Relaxed structures from a DFT study of these cases:
- C on O's site with added H near the interface of amorphous SiO2 on amorphous InGaZnO4 (model 2)
- C on O's site near the interface of amorphous SiO2 on amorphous InGaZnO4 (model 2)

They can include metastable forms and reference structures, such as a clean host or a free molecule. Learned potentials proposed many of the starting structures, and made any amorphous part.

A periodic cell (CGa20In20O149Si35Zn20), relaxed in r2SCAN:
245
Lattice="11 0 0 0 11 0 0 0 26.7144" pbc="T T T"
O 1.188 7.021 0.014
O 6.806 1.341 0.119
Zn 8.822 1.144 0.185
O 3.63 9.088 0.236
In 10.957 9.119 0.224
O 7.285 3.841 0.335
Zn 10.567 3.336 0.356
O 6.694 6.783 0.689
Zn 5.632 10.989 0.69
O 6.721 9.438 0.813
O 9.563 10.565 0.959
Ga 2.497 10.529 1.101
Zn 0.346 5.925 1.4
O 9.407 2.422 1.61
Zn 2.19 2.603 1.593
O 0.791 4.032 1.712
Zn 2.998 7.752 1.698
O 4.135 0.202 1.768
O 9.32 5.598 1.78
O 4.003 6.105 1.822
O 1.425 9.158 1.775
O 1.479 0.864 2.018
O 10.015 8.209 2.138
Zn 10.383 0.893 2.438
In 8.227 9.548 2.357
In 5.98 5.929 2.582
In 8.192 3.842 2.69
O 1.428 6.725 2.878
O 5.517 2.706 3.181
Ga 9.126 6.841 3.193
O 2.685 3.301 3.334
C 6.689 2.41 3.428
In 2.924 5.37 3.449
O 7.537 7.772 3.386
Ga 0.542 8.323 3.401
O 3.635 8.771 3.407
Ga 4.58 10.319 3.389
O 8.868 0.086 3.556
O 6.378 10.311 3.72
In 0.429 3.561 3.816
Zn 1.733 0.447 3.987
O 0.194 1.58 4.247
Zn 4.019 2.394 4.418
O 9.542 4.18 4.363
O 3.632 0.487 4.503
Ga 7.29 0.845 4.528
O 4.434 6.357 4.534
O 10.31 7.237 4.546
O 0.694 9.817 4.538
Ga 3.638 7.977 5.119
Zn 6.89 8.672 5.089
Zn 10.005 0.122 5.187
O 1.472 4.786 5.309
O 8.623 1.474 5.737
O 4.265 3.797 5.75
O 1.914 7.781 5.753
Ga 5.282 5.412 5.927
O 4.911 9.111 5.901
O 8.289 9.672 6.061
O 6.101 1.068 6.246
In 0.235 6.383 6.221
O 6.612 6.96 6.192
O 6.861 4.406 6.335
In 9.159 3.395 6.362
Ga 2.529 3.719 6.437
Ga 1.099 9.425 6.416
O 2.468 1.863 6.506
In 4.224 0.155 6.564
O 0.003 10.958 6.876
O 9.488 5.394 7.051
O 4.198 6.383 7.171
Zn 7.869 0.527 7.339
Zn 6.212 2.808 7.279
Ga 7.714 5.922 7.267
O 2.611 10.011 7.324
O 10.992 3.046 7.434
Ga 0.902 1.419 7.463
Zn 5.44 7.913 7.457
O 10.843 8.356 7.465
Ga 9.031 8.917 7.538
O 8.071 2.442 8.109
O 2.587 4.138 8.223
O 1.063 6.156 8.248
O 8.232 7.491 8.392
Ga 2.981 6.028 8.486
O 4.44 0.648 8.644
Zn 0.426 4.364 8.835
O 8.36 10.215 8.755
Zn 3.336 2.429 8.909
O 5.38 3.127 8.995
O 7.206 5.302 9.023
O 5.368 8.807 9.067
O 1.64 1.362 9.159
Ga 0.642 7.849 9.231
In 3.486 9.78 9.215
O 2.592 7.763 9.547
Ga 8.624 2.775 9.81
Ga 8.75 6.186 9.788
Ga 5.69 4.704 9.906
O 4.164 5.759 9.924
O 0.508 9.598 10.036
Zn 9.83 10.584 10.007
O 9.939 1.523 10.159
O 9.5 4.417 10.2
In 7.047 8.948 10.246
O 10.342 7.095 10.28
In 5.344 1.394 10.438
Ga 0.669 1.949 10.571
O 1.04 3.791 10.827
O 3.694 2.594 10.887
O 7.373 2.167 11.088
O 3.456 10.592 11.112
Ga 3.7 7.09 11.194
O 7.87 7.124 11.159
O 6.102 10.627 11.295
O 8.738 9.736 11.493
Ga 2.76 3.902 11.658
O 5.942 4.734 11.742
In 1.542 10.094 11.774
Zn 10.54 4.675 11.927
O 5.294 7.872 11.905
O 0.855 1.07 12.148
In 9.65 7.937 12.239
O 2.955 5.669 12.27
O 2.679 8.248 12.307
In 7.653 0.387 12.415
Zn 6.944 3.387 12.677
In 6.691 6.415 12.76
In 4.396 9.653 12.763
O 10.749 6.284 12.889
Zn 1.444 7.008 13.181
O 0.282 9.055 13.317
O 2.58 3.387 13.428
O 6.196 1.824 13.471
O 8.089 4.736 13.545
O 10.347 3.451 13.618
O 8.154 7.583 13.823
O 2.436 10.47 13.831
O 8.987 0.696 13.854
In 0.948 2.086 13.921
O 5.615 10.459 14.192
In 3.455 5.043 14.273
O 5.274 6.187 14.405
Si 1.129 9.831 14.503
Si 9.182 4.089 14.581
Si 5.624 0.977 14.742
O 0.168 0.047 15.027
O 2.155 6.46 15.091
O 4.165 1.517 15.22
Si 9.527 10.958 15.15
O 8.305 3.011 15.424
Si 8.153 8.092 15.354
O 8.964 9.474 15.357
O 4.012 8.203 15.612
Si 5.291 7.21 15.695
O 1.645 2.441 15.764
O 9.861 4.992 15.77
O 6.586 8.132 15.793
O 1.419 8.877 15.768
O 6.602 1.134 16.039
Si 2.509 7.729 16.049
Si 3.175 2.37 16.148
O 3.873 3.949 16.158
O 9.194 0.767 16.499
Si 7.992 1.835 16.478
O 8.84 7.207 16.501
O 5.098 6.196 16.949
Si 9.38 5.815 17.082
Si 4.648 4.721 17.415
O 2.539 7.465 17.629
O 3.194 1.875 17.677
O 5.904 3.85 17.844
O 8.216 5.044 17.903
O 7.98 2.392 17.99
O 10.525 6.162 18.173
O 0.759 0.728 18.443
Si 7.389 3.793 18.492
O 3.619 4.82 18.629
Si 2.042 1.713 18.796
O 1.43 3.146 19.23
Si 2.555 7.894 19.185
O 9.87 9.723 19.32
O 2.964 9.435 19.424
Si 10.859 0.008 19.6
Si 10.847 6.523 19.724
O 1.107 7.524 19.774
O 2.901 1.037 20.003
O 3.619 7.027 20.018
O 7.348 3.784 20.098
Si 3.793 5.437 20.123
O 9.912 1.087 20.378
O 0.151 5.113 20.484
O 9.694 7.38 20.497
Si 2.563 10.551 20.54
Si 1.283 3.955 20.624
O 5.273 5.247 20.655
Si 9.305 8.946 20.676
O 0.966 10.479 20.676
O 2.677 4.696 21.019
O 7.72 9.002 21.072
Si 6.505 4.458 21.302
O 0.998 2.821 21.739
Si 9.405 0.56 21.834
O 9.842 9.95 21.9
O 7.788 0.495 21.992
O 7.434 5.539 22.031
O 3.223 10.326 21.972
O 5.865 3.324 22.253
Si 7.279 9.967 22.334
O 5.691 9.829 22.445
O 10.056 1.515 22.955
Si 4.394 10.575 23.035
Si 0.491 2.249 23.148
O 4.772 1.126 23.232
O 9.661 4.982 23.264
Si 8.296 5.878 23.347
O 8.895 7.396 23.377
Si 5.242 2.629 23.55
O 7.892 9.684 23.828
O 1.431 1.195 23.964
O 3.898 3.367 24.143
O 0.521 3.494 24.17
O 0.936 6.044 24.292
Si 10.792 4.903 24.391
Si 8.918 8.595 24.467
O 3.924 9.953 24.451
O 6.373 2.7 24.705
O 7.452 5.568 24.654
O 3.102 7.424 24.927
O 10.347 9.07 24.982
O 5.574 8.236 25.426
Si 4.006 8.669 25.437
Si 1.998 6.377 25.477
Si 1.191 1.195 25.583
Si 3.414 3.515 25.677
O 10.168 4.888 25.911
O 2.719 4.951 25.912
O 8.203 8.029 25.861
O 10.718 1.687 26.025
O 2.326 2.343 26.204
O 1.555 10.753 26.203
Si 6.294 2.825 26.323
In 8.229 5.611 26.535
Si 6.716 8.139 26.55
O 4.701 3.175 26.642

A periodic cell (CGa20In20O149Si35Zn20, charge +3, net moment 1 μB), relaxed in r2SCAN:
245
Lattice="11 0 0 0 11 0 0 0 26.7144" pbc="T T T"
O 1.205 6.928 0.041
O 6.823 1.344 0.122
Zn 10.63 3.216 0.197
O 3.571 8.958 0.257
In 10.914 9.085 0.286
O 7.177 3.867 0.524
Zn 5.603 0.011 0.603
O 6.59 6.826 0.815
O 6.637 9.418 0.885
O 9.524 10.535 0.962
Ga 2.489 10.423 1.091
O 9.397 2.31 1.428
Zn 0.277 5.778 1.37
Zn 2.646 7.502 1.446
Zn 2.205 2.517 1.588
O 4.11 0.184 1.702
O 0.707 3.911 1.672
O 9.131 5.586 1.85
O 3.887 6.072 1.837
O 1.414 9.068 1.859
O 1.442 0.777 1.981
O 9.925 8.239 2.201
Zn 10.388 0.872 2.364
In 8.194 9.637 2.384
In 8.371 3.677 2.505
In 5.466 7.161 2.59
O 1.325 6.568 2.877
O 5.479 2.808 3.089
Ga 9.062 6.891 3.201
O 2.67 3.224 3.325
O 4.043 8.631 3.334
Ga 4.572 10.375 3.338
C 6.597 2.564 3.372
O 7.393 7.771 3.416
O 8.758 0.262 3.508
Ga 0.576 8.218 3.53
In 2.962 5.299 3.566
O 6.362 10.439 3.719
In 0.452 3.542 3.788
Zn 1.647 0.436 3.946
O 0.116 1.576 4.204
O 9.468 4.058 4.259
O 4.616 6.406 4.436
O 3.517 0.391 4.455
O 0.541 9.851 4.528
Ga 7.218 0.879 4.622
Zn 3.944 2.341 4.634
O 10.228 7.212 4.569
Zn 9.92 0.064 5.117
Ga 3.717 7.946 5.24
Zn 6.904 8.712 5.21
O 1.374 4.838 5.258
O 1.875 7.872 5.421
O 4.029 4.085 5.52
O 5.747 1.464 5.818
O 8.53 1.465 5.817
Ga 5.262 5.459 5.94
O 4.98 9.162 5.932
O 8.447 9.6 5.944
In 0.206 6.42 6.237
In 9.245 3.406 6.313
O 6.779 4.423 6.323
O 6.595 6.973 6.253
O 2.518 1.943 6.405
Ga 1.051 9.501 6.366
In 4.221 0.152 6.529
Ga 2.396 3.813 6.453
O 10.938 0.076 6.869
O 9.468 5.381 6.942
O 4.04 6.619 6.957
Zn 6.323 2.748 7.266
O 0.144 3.147 7.331
Ga 7.716 5.891 7.282
O 2.587 10.01 7.254
Ga 0.977 1.463 7.421
O 10.899 8.383 7.406
Zn 5.501 7.939 7.542
Ga 9.052 8.884 7.517
Zn 8.619 0.697 7.621
O 8.194 2.548 8.108
O 2.714 4.236 8.193
O 1.064 6.17 8.201
O 8.278 7.449 8.344
Ga 3.008 6.132 8.445
O 4.495 0.653 8.559
O 8.53 10.193 8.736
Zn 3.428 2.51 8.874
Zn 0.414 4.418 8.899
O 5.463 3.119 8.951
O 7.289 5.259 9.028
O 1.745 1.423 9.086
O 5.382 8.861 9.104
Ga 0.677 7.904 9.223
In 3.471 9.828 9.197
O 2.603 7.799 9.467
O 4.343 5.921 9.767
Ga 8.798 6.215 9.794
Ga 8.681 2.825 9.873
Ga 5.745 4.697 9.9
O 10.013 1.525 9.992
O 0.583 9.66 10.003
O 9.608 4.451 10.169
O 10.362 7.173 10.247
Zn 9.851 10.55 10.152
In 5.385 1.395 10.417
In 6.96 8.887 10.435
Ga 0.732 1.932 10.515
O 3.779 2.652 10.833
O 1.093 3.777 10.79
O 7.426 2.171 11.087
O 3.493 10.636 11.089
Ga 3.824 7.083 11.184
O 7.916 7.085 11.181
O 6.108 10.664 11.305
O 8.707 9.718 11.543
Ga 2.796 3.889 11.66
O 5.973 4.744 11.722
In 1.59 10.102 11.774
O 5.404 7.918 11.899
Zn 10.616 4.652 11.963
O 0.871 1.078 12.105
O 3.077 5.655 12.207
O 2.773 8.248 12.245
In 9.689 7.927 12.279
In 7.589 0.361 12.54
Zn 6.969 3.393 12.679
O 10.851 6.297 12.831
In 6.755 6.379 12.814
In 4.404 9.679 12.791
Zn 1.532 7.033 13.175
O 0.353 9.043 13.288
O 2.577 3.399 13.409
O 6.183 1.872 13.489
O 8.128 4.737 13.523
O 10.373 3.469 13.612
O 9.053 0.723 13.824
O 8.217 7.56 13.84
O 2.483 10.459 13.807
In 0.948 2.08 13.91
O 5.714 10.501 14.143
In 3.483 5.026 14.286
O 5.291 6.192 14.387
Si 1.172 9.828 14.499
Si 9.207 4.1 14.591
Si 5.643 1.006 14.769
O 0.207 0.05 14.991
O 2.203 6.48 15.064
Si 9.561 10.977 15.139
O 4.167 1.474 15.246
O 8.98 9.497 15.31
O 8.326 3.013 15.406
Si 8.194 8.1 15.37
O 4.049 8.214 15.603
O 1.658 2.437 15.739
Si 5.317 7.204 15.696
O 9.865 5.02 15.767
O 6.619 8.117 15.774
O 1.454 8.879 15.757
O 6.636 1.15 16.045
Si 2.548 7.736 16.058
Si 3.176 2.352 16.165
O 3.895 3.923 16.152
O 9.232 0.785 16.483
Si 8.028 1.853 16.488
O 8.896 7.247 16.524
O 5.101 6.176 16.929
Si 9.393 5.832 17.1
Si 4.655 4.705 17.422
O 2.566 7.486 17.635
O 3.164 1.872 17.694
O 5.912 3.842 17.867
O 8.203 5.07 17.888
O 8.021 2.419 17.991
O 10.534 6.145 18.199
O 0.745 0.708 18.483
Si 7.405 3.81 18.501
O 3.605 4.809 18.617
Si 2.024 1.703 18.826
Si 2.571 7.888 19.205
O 1.398 3.126 19.269
O 9.868 9.709 19.374
O 2.975 9.425 19.478
Si 10.854 6.513 19.749
Si 10.86 10.991 19.651
O 1.123 7.504 19.785
O 2.897 1.038 20.027
O 3.64 7.006 20.019
O 7.378 3.796 20.111
Si 3.78 5.413 20.119
O 9.905 1.063 20.439
O 0.131 5.107 20.526
O 9.706 7.361 20.54
Si 1.263 3.954 20.649
Si 2.571 10.554 20.576
O 5.247 5.171 20.664
Si 9.309 8.921 20.721
O 0.973 10.475 20.73
O 2.661 4.691 21.025
O 7.725 8.957 21.14
Si 6.49 4.414 21.308
O 0.976 2.856 21.805
Si 9.399 0.523 21.885
O 9.84 9.915 21.962
O 3.249 10.381 22.013
O 7.783 0.452 22.076
O 7.36 5.513 22.092
O 5.894 3.255 22.272
Si 7.28 9.92 22.392
O 5.694 9.764 22.529
O 10.048 1.476 23.017
Si 4.413 10.551 23.087
Si 0.472 2.228 23.178
O 4.874 1.066 23.4
O 9.551 4.884 23.356
Si 8.214 5.824 23.404
O 8.871 7.316 23.465
Si 5.288 2.606 23.593
O 7.884 9.633 23.91
O 1.455 1.166 23.953
O 3.909 3.313 24.165
O 0.452 3.437 24.269
O 0.863 5.996 24.316
Si 10.719 4.855 24.435
Si 8.899 8.531 24.52
O 3.883 9.91 24.491
O 7.349 5.557 24.722
O 6.401 2.8 24.775
O 3.088 7.338 24.929
O 10.326 8.982 25.062
Si 1.978 6.287 25.447
Si 3.966 8.606 25.433
O 5.549 8.207 25.452
Si 1.205 1.077 25.553
Si 3.389 3.432 25.678
O 2.671 4.863 25.915
O 8.172 7.973 25.948
O 10.708 1.529 25.977
O 10.116 4.886 25.989
O 2.304 2.249 26.216
O 1.539 10.637 26.203
Si 6.263 2.837 26.383
In 8.13 5.611 26.571
Si 6.675 8.137 26.577
Zn 8.832 1.026 26.705
O 4.657 3.106 26.688

A periodic cell (CGa20In20O149Si35Zn20, charge +1, net moment 1 μB), relaxed in r2SCAN:
245
Lattice="11 0 0 0 11 0 0 0 26.7144" pbc="T T T"
O 1.211 6.938 0.044
Zn 8.824 1.104 0.074
O 6.813 1.345 0.072
O 3.551 8.998 0.232
Zn 10.628 3.266 0.278
In 10.894 9.116 0.28
O 7.208 3.858 0.397
Zn 5.615 0.038 0.65
O 6.604 6.829 0.792
O 6.635 9.428 0.877
O 9.507 10.554 0.952
Ga 2.473 10.463 1.096
Zn 0.264 5.822 1.41
O 9.412 2.376 1.502
Zn 2.656 7.555 1.462
Zn 2.225 2.539 1.626
O 4.107 0.177 1.723
O 0.779 3.958 1.695
O 9.192 5.604 1.816
O 3.887 6.1 1.799
O 1.4 9.102 1.838
O 1.436 0.812 1.99
O 9.926 8.237 2.212
Zn 10.37 0.9 2.411
In 8.193 9.625 2.394
In 8.311 3.754 2.595
In 5.49 7.115 2.609
O 1.335 6.627 2.89
O 5.481 2.842 3.114
Ga 9.057 6.861 3.228
O 4.034 8.601 3.338
C 6.649 2.583 3.376
O 2.702 3.227 3.374
O 7.396 7.764 3.424
Ga 4.577 10.348 3.361
O 8.795 0.222 3.52
In 2.939 5.307 3.502
Ga 0.528 8.255 3.511
O 6.371 10.411 3.74
In 0.466 3.546 3.826
Zn 1.659 0.461 3.971
O 0.125 1.579 4.244
O 9.541 4.145 4.325
O 4.58 6.349 4.444
O 3.524 0.397 4.451
Ga 7.193 0.99 4.523
Zn 4.128 2.338 4.54
O 0.565 9.85 4.538
O 10.228 7.231 4.591
Zn 9.911 0.074 5.149
Ga 3.703 7.92 5.235
Zn 6.889 8.773 5.198
O 1.454 4.826 5.296
O 1.877 7.854 5.505
O 4.168 3.968 5.65
O 8.508 1.473 5.796
O 5.73 1.427 5.869
Ga 5.303 5.437 5.938
O 4.948 9.148 5.935
O 8.424 9.619 6.013
In 0.23 6.393 6.231
O 6.61 6.976 6.246
In 9.194 3.422 6.33
O 6.851 4.421 6.342
Ga 2.499 3.757 6.435
Ga 1.05 9.478 6.383
In 4.167 0.175 6.529
O 2.481 1.894 6.467
O 10.931 0.031 6.888
O 9.493 5.401 7.039
O 4.071 6.57 6.984
Zn 6.265 2.754 7.25
Ga 7.727 5.912 7.297
O 2.578 9.992 7.29
Ga 0.923 1.45 7.446
O 0.044 3.096 7.4
O 10.891 8.365 7.448
Zn 8.429 0.634 7.543
Zn 5.488 7.941 7.519
Ga 9.061 8.875 7.547
O 8.134 2.495 8.127
O 2.66 4.192 8.209
O 1.085 6.174 8.226
Ga 3.013 6.088 8.443
O 8.244 7.477 8.407
O 4.477 0.643 8.586
O 8.479 10.187 8.769
Zn 3.392 2.468 8.885
Zn 0.446 4.392 8.858
O 5.436 3.111 8.965
O 7.276 5.262 9.044
O 1.698 1.394 9.123
O 5.379 8.834 9.107
Ga 0.684 7.873 9.235
In 3.479 9.81 9.199
O 2.624 7.775 9.519
O 4.313 5.869 9.791
Ga 8.8 6.188 9.805
Ga 8.664 2.808 9.857
Ga 5.737 4.682 9.903
O 0.581 9.625 10.032
O 9.981 1.518 10.092
Zn 9.874 10.552 10.108
O 9.572 4.43 10.21
O 10.374 7.135 10.271
In 5.371 1.376 10.414
In 7.022 8.897 10.352
Ga 0.708 1.943 10.543
O 1.081 3.784 10.81
O 3.755 2.624 10.855
O 7.408 2.168 11.098
O 3.503 10.628 11.097
Ga 3.794 7.097 11.155
O 7.926 7.088 11.191
O 6.128 10.639 11.31
O 8.742 9.719 11.536
Ga 2.792 3.893 11.651
O 5.953 4.735 11.739
In 1.6 10.105 11.784
O 5.388 7.894 11.883
Zn 10.6 4.663 11.953
O 0.879 1.077 12.129
O 3.052 5.666 12.207
In 9.693 7.924 12.272
O 2.77 8.255 12.274
In 7.652 0.386 12.467
Zn 6.948 3.385 12.682
In 6.739 6.392 12.789
In 4.441 9.668 12.758
O 10.833 6.287 12.872
Zn 1.521 7.031 13.155
O 0.346 9.044 13.309
O 2.586 3.407 13.415
O 6.212 1.833 13.493
O 8.105 4.728 13.546
O 10.363 3.458 13.621
O 8.207 7.558 13.847
O 2.478 10.47 13.824
O 9.039 0.711 13.85
In 0.958 2.088 13.912
O 5.668 10.464 14.187
In 3.493 5.046 14.257
O 5.299 6.202 14.4
Si 1.172 9.832 14.506
Si 9.195 4.087 14.591
Si 5.646 0.978 14.763
O 0.204 0.046 15.018
O 2.203 6.477 15.064
O 4.181 1.498 15.236
Si 9.562 10.965 15.152
O 8.992 9.482 15.341
O 8.323 3.003 15.425
Si 8.192 8.093 15.372
O 4.05 8.21 15.635
O 1.661 2.442 15.748
Si 5.323 7.209 15.708
O 9.863 5.001 15.773
O 6.623 8.124 15.8
O 1.458 8.883 15.771
O 6.629 1.129 16.055
Si 3.186 2.366 16.15
O 3.895 3.94 16.146
Si 2.543 7.729 16.053
O 9.226 0.769 16.502
Si 8.018 1.834 16.49
O 8.887 7.23 16.529
O 5.125 6.179 16.946
Si 9.388 5.816 17.096
Si 4.658 4.709 17.415
O 2.548 7.452 17.63
O 3.18 1.88 17.681
O 5.904 3.832 17.865
O 8.201 5.053 17.892
O 8.006 2.4 17.997
O 10.53 6.127 18.198
O 0.749 0.715 18.454
Si 7.397 3.795 18.498
O 3.608 4.816 18.612
Si 2.031 1.706 18.8
O 1.41 3.132 19.246
Si 2.557 7.881 19.188
O 9.867 9.705 19.34
O 2.962 9.423 19.432
Si 10.855 10.993 19.615
Si 10.851 6.506 19.743
O 1.109 7.51 19.777
O 2.897 1.03 20.002
O 3.62 7.012 20.021
O 7.37 3.788 20.107
Si 3.785 5.42 20.111
O 9.901 1.066 20.396
O 0.148 5.104 20.52
O 9.699 7.361 20.521
Si 2.563 10.544 20.541
Si 1.277 3.943 20.638
O 5.266 5.213 20.634
Si 9.306 8.926 20.694
O 0.966 10.471 20.691
O 2.678 4.678 21.017
O 7.722 8.968 21.102
Si 6.485 4.427 21.299
Si 9.394 0.535 21.849
O 0.991 2.821 21.766
O 9.84 9.928 21.923
O 7.777 0.461 22.021
O 3.237 10.337 21.971
O 7.369 5.511 22.079
O 5.839 3.272 22.227
Si 7.276 9.931 22.36
O 5.69 9.773 22.484
O 10.04 1.494 22.971
Si 4.397 10.54 23.05
Si 0.473 2.23 23.159
O 4.823 1.071 23.305
O 9.573 4.921 23.322
Si 8.227 5.845 23.391
O 8.861 7.348 23.427
Si 5.243 2.603 23.548
O 7.887 9.657 23.865
O 1.427 1.164 23.951
O 3.873 3.308 24.128
O 0.475 3.463 24.205
O 0.869 6.016 24.309
Si 10.73 4.868 24.42
Si 8.891 8.553 24.503
O 3.876 9.907 24.45
O 6.372 2.765 24.703
O 7.369 5.581 24.704
O 3.084 7.355 24.915
O 10.323 8.997 25.036
O 5.54 8.223 25.443
Si 3.959 8.623 25.427
Si 1.977 6.306 25.453
Si 1.18 1.119 25.564
Si 3.38 3.441 25.657
O 2.682 4.879 25.886
O 8.157 8.008 25.914
O 10.695 1.605 25.978
O 10.122 4.875 25.955
O 2.299 2.271 26.199
O 1.515 10.677 26.204
Si 6.267 2.837 26.32
O 4.662 3.113 26.634
In 8.148 5.613 26.572
Si 6.67 8.151 26.572

A periodic cell (CGa20In20O149Si35Zn20, charge -1, net moment 1 μB), relaxed in r2SCAN:
245
Lattice="11 0 0 0 11 0 0 0 26.7144" pbc="T T T"
O 1.169 7.015 0
O 6.789 1.331 0.105
Zn 8.806 1.141 0.19
O 3.627 9.084 0.229
In 10.943 9.111 0.23
O 7.28 3.83 0.314
Zn 10.563 3.328 0.352
O 6.68 6.775 0.674
Zn 5.621 10.98 0.695
O 6.713 9.431 0.802
O 9.548 10.56 0.948
Ga 2.485 10.528 1.101
Zn 0.347 5.921 1.405
O 9.392 2.421 1.597
Zn 2.184 2.598 1.599
O 0.786 4.026 1.699
Zn 3.001 7.751 1.708
O 4.122 0.202 1.762
O 9.317 5.598 1.765
O 3.993 6.096 1.818
O 1.421 9.151 1.767
O 1.464 0.862 2.01
O 10.009 8.208 2.131
Zn 10.371 0.899 2.442
In 8.216 9.546 2.36
In 5.97 5.91 2.577
In 8.185 3.844 2.698
O 1.427 6.728 2.868
O 5.515 2.708 3.179
Ga 9.12 6.836 3.189
O 2.685 3.301 3.328
C 6.686 2.405 3.428
O 7.53 7.767 3.379
Ga 0.539 8.32 3.408
O 3.637 8.767 3.399
Ga 4.574 10.32 3.389
O 8.861 0.091 3.548
In 2.919 5.372 3.463
O 6.375 10.316 3.7
In 0.426 3.569 3.821
Zn 1.724 0.458 3.994
O 0.181 1.585 4.239
Zn 4.015 2.398 4.422
O 9.534 4.194 4.357
O 3.627 0.488 4.496
Ga 7.281 0.845 4.534
O 4.446 6.36 4.526
O 10.306 7.235 4.538
O 0.679 9.826 4.529
Ga 3.641 7.977 5.118
Zn 6.889 8.666 5.09
Zn 9.993 0.112 5.187
O 1.474 4.796 5.303
O 8.623 1.476 5.733
O 4.258 3.805 5.749
O 1.905 7.787 5.718
Ga 5.277 5.417 5.935
O 4.918 9.114 5.886
O 8.298 9.665 6.044
O 6.103 1.066 6.241
In 0.231 6.386 6.223
O 6.609 6.964 6.203
O 6.853 4.41 6.341
In 9.157 3.401 6.361
Ga 2.52 3.719 6.439
Ga 1.095 9.428 6.409
O 2.457 1.862 6.487
In 4.221 0.159 6.562
O 0 10.961 6.874
O 9.482 5.4 7.055
O 4.181 6.401 7.159
Zn 7.869 0.539 7.344
Zn 6.208 2.808 7.287
Ga 7.709 5.924 7.279
O 2.612 10 7.312
O 10.995 3.056 7.426
Ga 0.899 1.424 7.459
Zn 5.432 7.926 7.46
O 10.845 8.354 7.458
Ga 9.032 8.919 7.532
O 8.074 2.451 8.107
O 2.59 4.138 8.225
O 1.067 6.16 8.248
O 8.232 7.5 8.402
Ga 2.985 6.025 8.491
O 4.433 0.652 8.64
O 8.37 10.223 8.745
Zn 0.418 4.372 8.838
Zn 3.342 2.434 8.916
O 5.384 3.122 9.005
O 7.208 5.305 9.036
O 5.365 8.82 9.07
O 1.64 1.369 9.154
Ga 0.651 7.851 9.232
In 3.473 9.785 9.214
O 2.601 7.756 9.557
Ga 8.626 2.783 9.809
Ga 8.758 6.191 9.794
Ga 5.694 4.697 9.918
O 4.174 5.756 9.924
O 0.54 9.605 10.027
Zn 9.857 10.58 9.984
O 9.937 1.524 10.161
O 9.507 4.423 10.202
In 7.059 8.948 10.238
O 10.352 7.101 10.286
In 5.329 1.372 10.452
Ga 0.669 1.953 10.569
O 1.038 3.795 10.834
O 3.69 2.597 10.896
O 7.38 2.176 11.094
O 3.474 10.615 11.115
Ga 3.704 7.099 11.187
O 7.884 7.124 11.173
O 6.123 10.615 11.323
O 8.771 9.742 11.484
Ga 2.76 3.913 11.657
O 5.935 4.734 11.76
In 1.557 10.102 11.782
Zn 10.546 4.681 11.931
O 5.301 7.862 11.907
O 0.847 1.071 12.149
In 9.66 7.942 12.244
O 2.95 5.683 12.267
O 2.694 8.266 12.315
In 7.71 0.409 12.38
Zn 6.931 3.381 12.685
In 4.432 9.662 12.746
In 6.697 6.418 12.765
O 10.754 6.286 12.903
Zn 1.45 7.023 13.172
O 0.294 9.055 13.339
O 2.583 3.401 13.433
O 6.22 1.799 13.482
O 10.344 3.445 13.627
O 8.079 4.729 13.571
O 8.159 7.587 13.839
O 2.434 10.498 13.842
O 8.982 0.689 13.886
In 0.96 2.089 13.918
O 5.586 10.44 14.241
In 3.469 5.061 14.261
O 5.286 6.203 14.426
Si 1.139 9.842 14.517
Si 9.181 4.079 14.59
Si 5.631 0.965 14.75
O 0.172 0.048 15.054
O 2.163 6.472 15.095
O 4.18 1.54 15.222
Si 9.534 10.952 15.173
O 8.312 3.005 15.449
Si 8.161 8.091 15.369
O 8.982 9.465 15.392
Si 5.303 7.219 15.718
O 4.023 8.209 15.655
O 1.649 2.445 15.77
O 9.867 4.981 15.781
O 6.599 8.138 15.825
O 1.437 8.893 15.788
O 6.601 1.126 16.058
Si 3.182 2.383 16.144
Si 2.514 7.733 16.058
O 3.875 3.962 16.166
O 9.194 0.757 16.527
Si 7.991 1.824 16.491
O 8.844 7.197 16.515
O 5.117 6.2 16.973
Si 9.384 5.804 17.087
Si 4.651 4.726 17.42
O 2.526 7.448 17.639
O 3.2 1.879 17.675
O 5.902 3.849 17.859
O 8.223 5.034 17.916
O 7.974 2.381 18.007
O 10.531 6.15 18.18
O 0.759 0.728 18.435
Si 7.389 3.787 18.499
O 3.617 4.823 18.634
Si 2.044 1.714 18.784
O 1.429 3.145 19.225
Si 2.547 7.888 19.187
O 9.87 9.717 19.311
O 2.957 9.431 19.418
Si 10.856 0.006 19.588
Si 10.846 6.516 19.728
O 1.101 7.524 19.788
O 2.898 1.034 19.996
O 3.61 7.027 20.031
O 7.348 3.781 20.106
Si 3.79 5.436 20.126
O 9.905 1.083 20.365
O 0.154 5.108 20.492
O 9.688 7.375 20.494
Si 2.558 10.549 20.532
Si 1.284 3.947 20.622
O 5.272 5.253 20.655
Si 9.302 8.942 20.668
O 0.961 10.48 20.668
O 2.678 4.687 21.021
O 7.716 9.001 21.061
Si 6.499 4.458 21.303
O 0.998 2.805 21.727
Si 9.4 0.557 21.823
O 9.839 9.948 21.89
O 7.783 0.492 21.978
O 7.425 5.54 22.033
O 3.217 10.318 21.962
O 5.851 3.322 22.245
Si 7.274 9.963 22.325
O 5.686 9.828 22.432
O 10.05 1.513 22.941
Si 4.388 10.568 23.027
Si 0.489 2.241 23.141
O 4.761 1.121 23.215
O 9.657 4.982 23.249
Si 8.293 5.877 23.347
O 8.889 7.396 23.369
Si 5.229 2.624 23.542
O 7.888 9.683 23.816
O 1.425 1.186 23.954
O 3.886 3.362 24.132
O 0.52 3.493 24.149
O 0.93 6.04 24.277
Si 10.787 4.899 24.381
O 3.917 9.945 24.439
Si 8.912 8.593 24.464
O 6.362 2.691 24.691
O 7.454 5.565 24.652
O 3.092 7.422 24.917
O 10.34 9.067 24.977
O 5.567 8.23 25.411
Si 3.999 8.664 25.432
Si 1.986 6.375 25.469
Si 1.185 1.189 25.577
Si 3.403 3.512 25.669
O 8.192 8.028 25.849
O 2.711 4.95 25.896
O 10.159 4.876 25.894
O 10.712 1.685 26.007
O 2.319 2.34 26.189
O 1.553 10.749 26.194
Si 6.285 2.817 26.311
In 8.226 5.604 26.541
Si 6.706 8.133 26.541
O 4.694 3.175 26.627
